Relaxed structures from a DFT study of Zr on Sn's site in SnO2 (P42/mnm)

They can include metastable forms and reference structures, such as a clean host or a free molecule. Learned potentials proposed many of the starting structures, and made any amorphous part.

A periodic cell (O80Sn39Zr), relaxed in HSE06:
120
Lattice="9.5091 -4.7546 -6.3757 -4.7546 -9.5091 6.3757 -9.5091 4.7546 -6.3757" pbc="T T T"
O 0.931 -0.93 -11.132
O 1.465 -3.306 -9.559
O -1.458 -1.457 -9.568
O -3.31 1.461 -9.56
Sn 0 0 -9.55
O -3.834 -5.676 -7.97
O -0.916 -3.828 -7.971
O 3.836 -3.834 -7.968
Sn -2.375 -2.377 -7.97
Sn 2.383 -2.376 -7.969
O -3.832 -0.923 -7.97
O 0.925 -0.923 -7.964
O -5.677 0.917 -7.968
O -3.279 -8.032 -6.376
O -1.443 -6.193 -6.376
O 3.3 -6.211 -6.376
Sn -4.755 -4.755 -6.376
Sn 4.757 -4.757 -6.376
Sn 0.009 -4.747 -6.376
O -3.298 -3.3 -6.376
O 1.462 -3.297 -6.376
O 6.217 -3.304 -6.376
O -6.209 -1.458 -6.376
O -1.455 -1.455 -6.376
Sn -4.754 -0.004 -6.376
Sn 0 0 -6.376
O -8.058 1.464 -6.376
O -3.304 1.455 -6.376
O -5.686 -8.578 -4.756
O -0.922 -8.583 -4.781
O 3.829 -8.588 -4.781
Sn -7.137 -7.128 -4.776
Sn -2.365 -7.117 -4.782
Sn 2.377 -7.131 -4.782
Sn 7.119 -7.146 -4.782
O -3.834 -5.676 -4.781
O 0.925 -5.675 -4.781
O 5.676 -5.68 -4.781
O -5.68 -3.835 -4.783
O -0.916 -3.828 -4.78
O 3.836 -3.834 -4.784
Sn -7.132 -2.377 -4.782
Sn -2.375 -2.377 -4.781
Sn 2.383 -2.376 -4.783
O -8.585 -0.919 -4.783
O -3.832 -0.923 -4.781
O 0.925 -0.923 -4.788
O -5.678 0.917 -4.784
Sn -7.127 2.374 -4.776
O -1.445 -10.969 -3.184
Sn 0 -9.507 -3.188
Sn 4.749 -9.511 -3.188
O -3.297 -8.051 -3.192
O 1.454 -8.051 -3.187
O 6.207 -8.058 -3.184
O -6.22 -6.203 -3.183
O -1.453 -6.205 -3.184
O 3.3 -6.212 -3.187
Sn -9.509 -4.752 -3.188
Sn -4.76 -4.757 -3.188
Sn 0.005 -4.752 -3.188
Sn 4.754 -4.756 -3.188
O -8.055 -3.297 -3.188
O -3.302 -3.304 -3.191
O 1.465 -3.306 -3.193
O -10.962 -1.45 -3.191
O -6.209 -1.457 -3.188
O -1.458 -1.457 -3.184
Sn -9.504 0.003 -3.188
Sn -4.755 -0.002 -3.188
Sn 0 0 -3.202
O -3.31 1.461 -3.192
Sn 2.372 -11.882 -1.6
O 0.922 -10.426 -1.592
O -5.68 -8.586 -1.588
O -0.923 -8.585 -1.595
O 3.83 -8.589 -1.593
Sn -7.138 -7.132 -1.593
Sn -2.38 -7.131 -1.595
Sn 2.377 -7.131 -1.594
O -8.591 -5.674 -1.592
O -3.839 -5.681 -1.596
O 0.924 -5.674 -1.593
O -10.431 -3.829 -1.595
O -5.68 -3.834 -1.595
O -0.921 -3.833 -1.594
Sn -11.874 -2.362 -1.594
Sn -7.132 -2.377 -1.594
Sn -2.39 -2.392 -1.594
Sn 2.382 -2.38 -1.6
O -8.584 -0.92 -1.595
O -3.833 -0.925 -1.595
O 0.931 -0.93 -1.62
O -1.451 -10.964 0
O 3.303 -10.972 0
Sn -0.002 -9.504 0
O -3.3 -8.053 0
O 1.453 -8.05 0
O -10.972 -6.204 0
O -6.217 -6.212 0
O -1.457 -6.209 0
Sn -9.512 -4.752 0
Sn -4.763 -4.762 0
Sn 0 -4.754 0
O -8.055 -3.298 0
O -3.312 -3.316 0
O -1.476 -1.476 0
Zr -0.001 0.001 0
O 0.922 -10.426 1.592
O -5.68 -8.586 1.588
O -0.923 -8.585 1.595
Sn -7.138 -7.132 1.593
Sn -2.38 -7.131 1.594
O -8.591 -5.674 1.592
O -3.838 -5.68 1.596
O -0.921 -3.833 1.594
O -1.445 -10.969 3.184
O -3.298 -8.051 3.192
O -6.22 -6.203 3.183
O -5.686 -8.578 4.756

A periodic cell (O80Sn39Zr), relaxed in DD-r2SCAN (24.3% exact exchange):
120
Lattice="9.4416 -4.7208 -6.343 -4.7208 -9.4416 6.343 -9.4416 4.7208 -6.343" pbc="T T T"
O 0.928 -0.928 -11.067
O 1.455 -3.286 -9.509
O -1.446 -1.446 -9.518
Sn 0 0 -9.498
O -3.29 1.449 -9.51
O -3.805 -5.638 -7.929
O -0.911 -3.799 -7.93
O 3.808 -3.805 -7.926
Sn -2.358 -2.361 -7.929
Sn 2.367 -2.36 -7.928
O -3.802 -0.92 -7.93
O 0.921 -0.919 -7.922
O -5.638 0.912 -7.926
O -3.253 -7.973 -6.343
O 3.278 -6.165 -6.343
O -1.43 -6.146 -6.343
Sn -4.722 -4.722 -6.343
Sn 0.009 -4.713 -6.343
Sn 4.724 -4.724 -6.343
O -3.276 -3.279 -6.343
O 1.451 -3.276 -6.343
O 6.172 -3.283 -6.343
O -6.162 -1.447 -6.343
O -1.443 -1.444 -6.343
Sn -4.719 -0.006 -6.343
Sn 0 0 -6.343
O -3.283 1.442 -6.343
O -8.003 1.452 -6.343
O -0.917 -8.52 -4.756
O 3.8 -8.526 -4.756
Sn -7.088 -7.076 -4.751
Sn -2.347 -7.065 -4.756
Sn 2.36 -7.081 -4.757
Sn 7.067 -7.097 -4.756
O -3.805 -5.638 -4.756
O 0.92 -5.637 -4.756
O 5.637 -5.642 -4.756
O -5.641 -3.806 -4.759
O -0.911 -3.799 -4.755
O 3.808 -3.805 -4.759
Sn -7.081 -2.36 -4.757
Sn -2.358 -2.361 -4.757
Sn 2.367 -2.36 -4.758
O -8.521 -0.914 -4.759
O -3.802 -0.92 -4.756
O 0.921 -0.919 -4.764
O -5.638 0.911 -4.76
Sn -7.075 2.356 -4.751
O -5.649 -8.514 -4.724
O -1.431 -10.89 -3.167
Sn 0 -9.439 -3.172
Sn 4.715 -9.444 -3.171
O -3.275 -7.996 -3.175
O 1.442 -7.996 -3.171
O 6.161 -8.004 -3.167
O -6.176 -6.156 -3.166
O -1.44 -6.158 -3.167
O 3.278 -6.166 -3.171
Sn -9.441 -4.718 -3.171
Sn -4.727 -4.723 -3.172
Sn 0.006 -4.718 -3.171
Sn 4.72 -4.723 -3.172
O -8 -3.275 -3.172
O -3.281 -3.283 -3.176
O 1.455 -3.286 -3.177
O -10.882 -1.437 -3.176
O -6.163 -1.445 -3.172
O -1.446 -1.446 -3.168
Sn -9.436 0.003 -3.172
Sn -4.722 -0.002 -3.171
Sn 0 0 -3.187
O -3.29 1.449 -3.175
Sn 2.354 -11.797 -1.592
O 0.917 -10.353 -1.583
O -5.642 -8.523 -1.579
O -0.919 -8.522 -1.587
O 3.8 -8.527 -1.584
Sn -7.088 -7.082 -1.585
Sn -2.363 -7.08 -1.586
Sn 2.36 -7.081 -1.585
O -8.529 -5.636 -1.583
O -3.81 -5.643 -1.587
O 0.92 -5.635 -1.584
O -10.358 -3.799 -1.587
O -5.641 -3.805 -1.586
O -0.916 -3.804 -1.587
Sn -7.081 -2.36 -1.585
Sn -2.374 -2.377 -1.586
Sn 2.367 -2.365 -1.592
Sn -11.788 -2.344 -1.586
O -8.521 -0.916 -1.586
O -3.805 -0.921 -1.587
O 0.928 -0.928 -1.618
O -1.438 -10.884 0
O 3.282 -10.894 0
Sn -0.002 -9.436 0
O -3.278 -7.998 0
O 1.441 -7.995 0
O -10.893 -6.158 0
O -6.172 -6.166 0
O -1.445 -6.163 0
Sn -9.445 -4.718 0
Sn -4.731 -4.729 0
Sn 0.001 -4.72 0
O -7.999 -3.277 0
O -3.291 -3.296 0
O -1.468 -1.468 0
Zr 0 0 0
O 0.917 -10.353 1.584
O -5.642 -8.523 1.579
O -0.919 -8.522 1.587
Sn -7.088 -7.082 1.585
Sn -2.363 -7.08 1.586
O -8.529 -5.636 1.584
O -3.81 -5.643 1.588
O -0.916 -3.804 1.587
O -1.431 -10.89 3.168
O -3.275 -7.996 3.175
O -6.176 -6.156 3.166
O -5.649 -8.514 4.725
